{"compound": "CsRb2Ir3S6", "space_group": "Cm", "system": "(001) biaxial strain, ε = -2%", "method": "MS-B86bl", "calculated band gap [eV]": 1.51}